{"formula": "bilayer of a-HfO2 on top of a-SiO2", "case": "Hf atom (bonded to 7 O at 2.04 to 2.33 Å; 3.3 Å from the defect's centre; 0.2 Å into the amorphous HfO2 from the interface) at interstitial O (charge 0; 2.2 Å into the amorphous SiO2 from the interface) in a stack", "xc": "HSE06", "remark": "one small model of the interface", "ground-state intrinsic atomic orbital (IAO) charge on the hafnium atom [e]": 1.63}
{"formula": "monoclinic HfO2", "sg": "P21/c", "case": "F on O's site next to Nb on Hf's site, charge 0, spin 1, on the O site with 3 Hf at a mean 2.08 Å, about C1 symmetry, nucleus: O with 3 Hf at 2.12 to 2.24 Å and 1 Nb at 2.21 Å, 2.21 Å from the atom with the most spin", "xc": "r2SCAN on HSE06 geometries", "oxygen-17 quadrupole coupling constant (QCC) [MHz]": -0.84, "local spin population from Voronoi analysis [electrons]": 0.062}
{"formula": "β-phase Si3N4 (0001) surface with areal densities of 6.0 NH2/nm² and 6.0 NH/nm²", "case": "band of the antisymmetric Ru-C stretch of C bonded to O and Ru (mixed with the skeletal bend at C bonded to three C and Ru; one mode per cell) at the reacting site after the step Ru(dmbd)(CO)3 → Ru(dmbd)(CO)2* + CO (dmbd = 2,3-dimethylbutadiene), 1.5 nm² cell", "xc": "PBEsol", "remark": "such values missed their lab check in r2SCAN+rVV10; the product may have lower forms; less sure, as it couples to atoms that were held", "harmonic vibrational frequency [cm⁻¹]": 478}
{"formula": "O vacancy near the interface of Al2O3/SiO2 on the (001) surface of Si", "case": "2.2 Å into the amorphous SiO2 from interface 3, the second interface of SiO2 with Al2O3, at a site bonded to 1 Al + 1 Si", "xc": "HSE06", "remark": "one site in one model; this method missed its lab check", "a_iso (29Si, atom with the most spin, q = +1) [MHz]": -1053.7}
{"formula": "amorphous ternary oxide containing gallium and zinc in a mole ratio of 5 to 1", "case": "O atom (neighbours Ga at 1.85 Å (which has 4 O), Ga at 1.90 Å (4 O), Ga at 1.91 Å (5 O); 2.31 Å from the defect) at an O vacancy with one H 2.1 Å away (charge -1; as H on metal; the missing O was bonded to 3 Ga; the metals nearest to the vacant site are Ga at 1.5 Å, Ga at 1.7 Å, Ga at 2.5 Å, Ga at 3.5 Å and Zn at 3.5 Å)", "xc": "HSE06 on r2SCAN geometries", "remark": "such values missed their lab check; a learned potential made the glass; metals trap two of the electrons", "nuclear quadrupole coupling constant C_Q of ¹⁷O [MHz]": 5.05, "asymmetry parameter of the nuclear quadrupole interaction": 0.07}
{"formula": "Ti", "sg": "P6_3/mmc, no. 194", "case": "free-standing [2-1-10] nanowire (d = 1.16 nm), 18 atoms per repeat, 300 K, current along the wire", "xc": "RPBE on rescaled r2SCAN geometries", "remark": "not checked against measurements; partly reconstructed from the ideal cut; a lower magnetic state may have been missed", "ballistic conductance [G₀]": 9.19, "Sharvin conductance per unit area [×10¹⁵ S/m²]": 0.657, "conductance per unit cross section relative to bulk in the ballistic limit": 1.06, "ratio of electrical conductivity to that of the bulk for a common constant relaxation time": 0.672, "majority-spin fraction of the ballistic conductance [%]": 49}
{"formula": "H/Si(110) (H-capped everywhere but the reacting site)", "case": "band of the antisymmetric C-H stretch of CH3 bonded to Si (2 modes per cell) at the reacting site after the step SiH3CH3(g) → SiH2CH3* + H* (at two bonded surface atoms (bare Si and bare Si)), 1.3 nm² cell", "xc": "PBEsol", "remark": "not checked against measurements; the product may have lower forms", "surface-normal component of the infrared intensity per cell [km/mol]": 0.9}
{"formula": "gaseous MoCl4(py)", "case": "name: tetrachloro(pyridine)molybdenum", "xc": "ωB97M-V//ωB97X-D3(BJ)", "remark": "not checked against measurements", "adiabatic ionization energy [eV]": 8.20}
{"formula": "h-BN", "sg": "P63/mmc", "case": "O on N's site next to O on N's site, at the measured lattice, charge +1, spin 1/2, about Cs symmetry, nucleus: B with 1 N at 1.46 Å and 2 O at 1.56 Å, with the most spin", "xc": "DD-PBE0 on HSE06 geometries", "isotropic ¹¹B hyperfine coupling constant [MHz]": 526, "dipolar hyperfine coupling T of ¹¹B (A∥ = a_iso + 2T) [MHz]": 38.7, "boron-11 quadrupole coupling constant (QCC) [MHz]": -2.70, "local spin population from Voronoi analysis [electrons]": 0.682}
{"formula": "Al(N(CH3)2)Cl adsorbed on Al-terminated Ni2Al3(10-11)", "xc": "rev-vdW-DF2", "remark": "this method missed its lab check", "E_form (ref. Al(s), CH4(g), NH3(g), HCl(g), H2(g)) [eV]": -1.32}
{"formula": "bare Pt(111)", "case": "adsorbed product of the step CoCp(CO)2 → Co(C5H5)(CO)* + CO*, coverage 0.94 per nm²", "xc": "r2SCAN on r2SCAN+rVV10 geometries", "remark": "not fully relaxed in its magnetic state; the product may have lower forms", "adsorbate-modified work function [eV]": 4.85}
{"formula": "zinc-blende InP", "case": "phosphorus antisite on the indium site, net spin 1 μB at charge +1 and 0 μB at charge 0, in a metastable form at charge 0", "xc": "HSE06", "remark": "such values missed their lab check", "relaxation energy in charge state +1, from the equilibrium geometry of charge state 0 [eV]": 0.22, "Huang–Rhys factor in charge state +1, starting from the geometry of charge state 0": 17, "energy of the effective phonon mode at charge +1, 1D configuration coordinate for the +1/0 transition [meV]": 12, "relaxation energy in charge state 0, from the equilibrium geometry of charge state +1 [eV]": 0.22, "Huang–Rhys factor in charge state 0, starting from the geometry of charge state +1": 15, "energy of the effective phonon mode at charge 0, 1D configuration coordinate for the +1/0 transition [meV]": 13}
{"formula": "α-cristobalite SiO2(101) surface with 4.9 single silanol groups/nm²", "case": "reaction O-W(NtBu)2(NMe2)* + H2 → O-WH(NtBu)2* + HNMe2 (co-reactant's ligand exchange; following O-H* + W(NtBu)2(NMe2)2 → O-W(NtBu)2(NMe2)* + HNMe2; the grafted W is bonded to one O of the surface), 1.63 nm² cell", "xc": "HSE06-D3(BJ)//r2SCAN+rVV10", "position of the reacted slab's lowest empty electronic state relative to E_vac after release of any product gas [eV]": -2.15}
{"formula": "cyclo[CCH2CH2CHCHCH2CH2CH]* + O* → cyclo[CCH2CH2CHCHCH2CHCH]* + OH* on Rh(100)", "xc": "RPBE//rev-vdW-DF2", "remark": "not checked against measurements", "ΔE_rxn (species adsorbed separately) [eV]": -0.62}
{"formula": "SiH3 adsorbed on Si-terminated Mo3Si(110) precovered with 7.4 Br per nm²", "case": "1.35 nm² cell", "xc": "rev-vdW-DF2", "remark": "the layer rearranges into a higher form than its reference, and a lower one may exist; an adsorbed state may be short-lived", "adsorbate net charge from Bader charge analysis [e]": 0.03, "ΔWF on adsorption [eV]": -0.04, "highest harmonic vibrational frequency of the adsorbate [cm⁻¹]": 2209}
{"formula": "wurtzite GaN", "case": "boron substitutional on gallium next to a lithium substitutional on gallium, charge -1, spin 1/2, about C1 symmetry, nucleus: B with 4 N at 1.61 to 1.66 Å, part of the defect, 1.61 Å from the atom with the most spin", "xc": "r2SCAN on HSE06 geometries", "remark": "in a test radical the isotropic part was over 25% off the all-electron value", "isotropic ¹¹B hyperfine coupling constant [MHz]": -24.9, "dipolar hyperfine coupling T of ¹¹B (A∥ = a_iso + 2T) [MHz]": 2.36}
{"formula": "initially bare rutile SnO2(110), after replacing 4.7 O per nm² by S", "case": "reaction O(surface) + H2S(g) → S(surface) + H2O(g), 1.29 nm² cell", "xc": "HSE06//r2SCAN+rVV10", "remark": "not checked against measurements; sensitive to the slab's thickness", "coverage-averaged reaction energy, 0 → this coverage [eV]": -0.55, "mean energy change of the reaction on going from 3.1 nm⁻² to this coverage [eV]": -0.53}
{"formula": "amorphous Si:H at 10 at.% H concentration (cell composition H12Si108)", "case": "reaction Si-Si + HCl → Si-Cl + H-Si of one molecule with one Si-Si bond, at one 2.29 Å bond picked as typical, with the attacked Si bonded to 1 H and 3 Si, and the leaving Si to 4 Si at angles of 103°, 113° and 123° to the bond", "xc": "r2SCAN+rVV10", "remark": "barely checked against measurements; a learned potential made the glass; probably about 0.2 eV too low, to judge by coupled cluster on molecules; the attacked bond doesn't fully break", "barrier to reaction from the molecule's energetically most favourable state beside the bond [eV]": 0.18}
{"formula": "amorphous In-Ga-Zn oxide (In:Ga:Zn = 3:1:1)", "case": "In atom (bonded to 6 O at 2.09 to 2.26 Å), defect-free, quenched sample 7", "xc": "LAK on r2SCAN geometries", "remark": "such values missed their lab check, which had only other elements; a learned potential made the glass", "¹¹⁵In nuclear quadrupole coupling constant (C_Q) [MHz]": -138}
{"formula": "amorphous ternary oxide containing indium and zinc in a mole ratio of 1 to 1", "case": "O atom (neighbours Zn at 2.02 Å (which has 5 O), In at 2.17 Å (5 O), In at 2.18 Å (5 O), Zn at 2.29 Å (4 O); 2.66 Å from the defect) at an O vacancy (charge 0; the missing O was bonded to 2 In and 2 Zn; nearest metals In at 1.7 Å, In at 2.0 Å, Zn at 2.1 Å, Zn at 2.5 Å and In at 3.6 Å)", "xc": "LAK on r2SCAN geometries", "remark": "such values missed their lab check; a learned potential made the glass", "nuclear quadrupole coupling constant C_Q of ¹⁷O [MHz]": -2.15, "asymmetry parameter of the nuclear quadrupole interaction": 0.38}
{"formula": "SiO2 on the {0001} faces of 4H-SiC (structural model 3)", "case": "C atom (bonded to 1 P at 1.92 Å and 3 Si at 1.92 to 1.95 Å; bonded to the added P; 1.2 Å into the 4H-SiC from the interface at the Si face (0001) of 4H-SiC) at a Si dangling bond (backed by three C) with P in place of the Si (charge 0; 0.5 Å into the 4H-SiC from the interface at the Si face (0001) of 4H-SiC) in a stack", "xc": "HSE06 ΔSCF", "remark": "atoms' shifts narrowly missed their lab check; one small model of the interface", "ΔBE (C 1s, same atom, with defect minus without) [eV]": 0.31}
{"formula": "ZrB2", "sg": "P6/mmm", "case": "La on Zr's site", "xc": "optB86b-vdW on r2SCAN geometries", "remark": "not checked against measurements; may not be converged with the cell's size", "heat of solution of lanthanum (references: bulk La and bulk Zr) [eV]": 4.09}
{"formula": "amorphous Ga2O3", "case": "one Kr atom", "xc": "r2SCAN+rVV10", "remark": "not checked against measurements; a learned potential made the glass; in some cells a lower path may be missing, or the barrier is only a lower bound for its path", "energy barrier for permeation from the gas phase to the highest saddle point on the most favourable path through the glass, median across 5 simulation cells [eV]": 4.70, "median ZPE-corrected permeation barrier over 5 cells, from the free gas to the highest point of the easiest path through the amorphous network [eV]": 4.72, "migration barrier from the lowest-energy site to the highest saddle point on the most favorable path through the glass, median across 5 simulation cells [eV]": 3.50, "median ZPE-corrected diffusion barrier over 5 cells, from the most stable site to the highest point of the easiest path through the amorphous network [eV]": 3.50}
{"formula": "baddeleyite (ZrO2)", "case": "nitrogen substitutional on oxygen, on the O site with 3 Zr neighbours at a mean 2.09 Å, net spin 0 μB at charge +1 and 1 μB at charge 0", "xc": "HISS", "remark": "one charge is never the lowest (negative U); this method missed its lab check", "ε(+/0) − E_v [eV]": 2.42, "E_c − ε(+/0) [eV]": 3.72}
{"formula": "clean Ir(111) surface", "case": "C atom (in C2H6N; bonded to 3 H and N; one of 2 alike) of the adsorbed product of the step Ta(NMe2)5 → Ta(NMe2)4* + NMe2*, coverage 0.98 per nm²", "xc": "RPBE ΔSCF on r2SCAN+rVV10 geometries", "remark": "its lab check passed, but had no case like this; the product may have lower forms", "C 1s binding energy (referenced to the Fermi level, calibrated to one measured line) [eV]": 284.92}
{"formula": "CH3 adsorbed on Mo(110) precovered with 8.0 O per nm²", "case": "1.12 nm² cell", "xc": "r2SCAN+rVV10//rev-vdW-DF2", "remark": "the same calculation in rev-vdW-DF2 missed its lab check on clean surfaces", "adsorption energy, with more negative values meaning stronger binding [eV]": -2.25, "change in adsorption energy relative to the clean surface (positive = weaker binding) [eV]": 0.40}
{"formula": "Si3H8 on Ni/Si-terminated NiSi(111) in the presence of preadsorbed CO (8.6 × 10¹⁴ cm⁻²)", "case": "1.16 nm² cell", "xc": "rev-vdW-DF2", "remark": "the surface itself rearranges", "r_max(Si–H), adsorbate-internal bonds [Å]": 1.51, "adsorbate Si–Si bond length [Å]": 2.35}
{"formula": "amorphous In-Ga-Zn oxide (In:Ga:Zn = 5:1:6)", "case": "H atom (of a hydroxyl; nearest O at 0.972 and 2.47 Å; its O has Zn at 2.02 Å (which has 4 O), In at 2.12 Å (5 O), In at 2.37 Å (6 O); H at 1.73 Å) at two interstitial H from a split H2 (charge 0; as one H on metal and a hydroxyl; the metals nearest to either H are Zn at 1.7 Å, Zn at 1.8 Å, In at 2.7 Å, Zn at 2.7 Å and Zn at 2.7 Å)", "xc": "r2SCAN", "remark": "such values missed their lab check, which had only other elements; a learned potential made the glass", "²H quadrupole coupling C_Q (eQV_zz/h) [MHz]": 0.279, "asymmetry parameter of the nuclear quadrupole interaction": 0.01}
{"formula": "Zr", "sg": "P6_3/mmc, no. 194", "case": "carbon interstitial, most stable site, C next to 6 Zr, C taken from diamond", "xc": "RPBE on rescaled r2SCAN geometries", "remark": "the same calculation in r2SCAN missed its lab check on heats of solution", "heat of solution without zero-point correction [eV]": -1.77}
{"formula": "CpH adsorbed on Al/Cu-terminated θ-CuAl2(101)", "xc": "detailed balance with unit sticking on optB88-vdW//rev-vdW-DF2", "remark": "the same calculation in rev-vdW-DF2 missed its lab check on binding energies", "log10 of the thermal desorption rate constant k_des in s⁻¹ at 200 °C": 11.2, "log10 of the thermal desorption rate constant k_des in s⁻¹ at 300 °C": 12.3, "log10 of the thermal desorption rate constant k_des in s⁻¹ at 400 °C": 13.1}
{"formula": "a Ga dangling bond (backed by three As) with added H near the interface of Al2O3 on In0.5Ga0.5As(110)", "case": "1.1 Å into the In0.5Ga0.5As from interface 1, the upper (110) face of In0.5Ga0.5As against Al2O3", "xc": "HISS", "remark": "one site in one model; shallow levels aren't counted; a lower structure may be missing", "stable charge state across the In0.5Ga0.5As band gap [e]": 0.00}
{"formula": "amorphous ternary oxide containing indium and zinc in a mole ratio of 5 to 1", "case": "O atom (bonded to 3 In at 2.12 to 2.27 Å), defect-free, quenched sample 4", "xc": "r2SCAN with semicore states", "remark": "such values missed their lab check; a learned potential made the glass", "nuclear quadrupole coupling constant C_Q of ¹⁷O [MHz]": 4.73}